DFT results

polar orthorhombic (Pca21) Hf0.5Zr0.5O2 with Al on 6.25% of the cation sites, Gd on 6.25% of the cation sites and compensating vacancies on 3.12% of the O sites, stress-free, one quasi-random Hf14Zr14Al2Gd2O62 cell, single domain, axis 1 the long one and 3 along the polarization as counted from fluorite / DFT-LDA (remark: not checked against measurements; uncertain, as one strain is very soft) / piezo coefficient d31: 6.5 pm/V / piezo coefficient d32: -1.7 pm/V / piezo coefficient d15: -28.1 pm/V / piezo coefficient d24: 96.1 pm/V
isolated neutral Mn–Ir atom pair, lowest electronic state found, relative to the separated-atom limit / scalar-relativistic MP2 (remark: not checked against measurements; lacks spin-orbit coupling, which matters here; less sure, as one determinant describes the pair poorly) / interatomic potential energy U(r) at r = 1.8 Å: 1.236 eV
Si3Ti5 (P6_3/mcm), tantalum diffusion by exchange with a vacancy, substituting for Ti, as a complex with a vacant Ti site / optB86b-vdW on r2SCAN geometries (remark: not checked against measurements) / solute–vacancy binding energy (positive = attractive): 0.03 eV
OH/H-terminated Si(100)-(2×1) (one of each per dimer, all OH on the same side of the dimer row), surface O atom (bonded to Si, and to Zr of the adsorbate; level with the adsorbate-free surface's top heavy atom) beside reacted Zr(NMe2)4 (turned into C8H25N4Zr (with H from the slab, on O)), adsorbate coverage of 0.85 per nm² / PBEsol ΔSCF on r2SCAN+rVV10 geometries (remark: its lab check passed, but had no case like this; other products may be lower) / O 1s core ionization energy (relative to the vacuum level of the surface with no adsorbate, calibrated using one experimental peak): 534.96 eV
the (31-41) twin boundary in WC-type WC / RPBE (remark: not checked against measurements) / separation energy: 3.96 J/m²
gas-phase reaction HfCpCl3 + Si(OH)(OSiH3)3 → Hf(OSi(OSiH3)3)CpCl2 + HCl, second reactant: a molecular model of a lone silanol; surface modeled: silica / r2SCAN-D4//ωB97X-D3(BJ) (remark: not checked against measurements) / molar reaction enthalpy Δ_rH at T = 298 K: -6.0 kJ mol⁻¹
clean Pt(111), reaction Ru(dmbd)(CO)3 → Ru(CO)3* + dmbd* (Ru(dmbd)(CO)3 = tricarbonyl(2,3-dimethylbutadiene)ruthenium), surface cell area 1.07 nm², p = 10 Pa / transition-state theory on rev-vdW-DF2//r2SCAN+rVV10 (remark: this method missed its lab check on sticking probabilities; its electronic state is in doubt; no saddle was found; the adsorbed molecule has a nearly broken bond; the product can fall back, so it assumes a further step that takes 1 s; with estimated vibrations) / log10(r_net / s⁻¹) per site at 150 °C, competing reactions neglected: -11.6 / log10(r_net / s⁻¹) per site at 250 °C, competing reactions neglected: -9.3 / log10(r_net / s⁻¹) per site at 350 °C, competing reactions neglected: -7.8 / log10(r_net / s⁻¹) per site at 450 °C, competing reactions neglected: -6.8
amorphous multicomponent oxide with In, Ga and Zn cations in a mole ratio of 1:1:2, In atom (bonded to 5 O; 3.95 Å from the defect) at interstitial H (charge -1; as H on metal; nearest metals Zn at 1.7 Å, Zn at 1.7 Å, Zn at 2.7 Å, In at 2.9 Å and Zn at 3.0 Å) / r²SCAN (remark: such values missed their lab check, which had only other elements; a learned potential made the glass; usually not the lowest form at this charge; the sign means little, as η is near 1) / ¹¹⁵In C_Q: -209 MHz / asymmetry parameter of the nuclear quadrupole interaction: 0.98
amorphous InGaZnO4 containing an H_i defect, site-averaged / DD-PBE0 (remark: a learned potential made the glass; leaves out levels buried in the valence band, so may be too shallow) / position of the filled H Kohn–Sham state relative to the CBM at charge -1: -2.96 eV
amorphous SiO2 with 4.1 Si-CH3 per nm², F atom (bonded to Si of the surface) of reacted atomic F (bonded to the surface, from which CH3 came loose), coverage 0.69 per nm² / PBEsol ΔSCF on r2SCAN+rVV10 geometries (remark: not checked against measurements; one small patch, and a learned potential made the glass; other products may be lower) / ΔBE(F 1s) vs. F bonded to H in HF(g): -2.49 eV
gaseous MoHF4⁻, triplet, anion of: tetrafluorohydridomolybdenum / ωB97X-D3(BJ) / R_Mo–H: 1.660 Å / r(Mo-F) (center to ligand): 1.927 Å / F-Mo-F bond angle (min.): 89 deg / maximum bond angle θ(F-Mo-F): 169 deg / F-Mo-H bond angle (min.): 95 deg / max. bond angle F-Mo-H: 96 deg
gas-phase ion-pair formation e⁻ + Ru(PhEt)(cod) → Ru(cod)⁻ + PhEt⁺ + e⁻, PhEt: ethylbenzene, cod: 1,5-cyclooctadiene / B2GP-PLYP-D3(BJ)//ωB97X-D3(BJ) (remark: not checked against measurements) / thermochemical reaction threshold ΔE(0 K): 11.53 eV
gaseous Hf(MeCp)(NMe2)2, name: bis(dimethylamido)(methylcyclopentadienyl)hafnium / B2GP-PLYP-D3(BJ)//ωB97X-D3(BJ) (remark: not checked against measurements; more diffuse functions might bind the anion more) / AEA: 0.14 eV / anion VDE: 0.22 eV
polar orthorhombic (Pca21) ZrO2 with Ca on 6.25% of the cation sites and W on 6.25% of the cation sites, stress-free, one quasi-random Zr28Ca2W2O64 cell / r2SCAN+rVV10 / volume/cation: 34.00 Å^3 / mean polar displacement of the anions from their fluorite sites: 0.281 Å
gas-phase reaction ZnMe(OEt) → ZnMe(OH) + C2H4 / transition-state theory on PBE0-D3(BJ) (remark: not checked against measurements) / log10[k∞(200 °C)/s⁻¹]: -14.1 / log10[k∞(300 °C)/s⁻¹]: -9.3 / log10[k∞(400 °C)/s⁻¹]: -5.8
hydroxylated monoclinic HfO2(-111) surface (2.3 terminal OH/nm², 2.3 bridging OH/nm²), C atom (in C6H6N; bonded to H and 2 C; one of 5 alike) of the adsorbed product of the step OH* + aniline → NHPh* + H2O, adsorbate coverage of 0.76 per nm² / r2SCAN ΔSCF on r2SCAN+rVV10 geometries (remark: its lab check passed, but had no case like this; the product may have lower forms) / C 1s core ionization energy (relative to the vacuum level of the surface with no adsorbate, calibrated using one experimental peak): 289.23 eV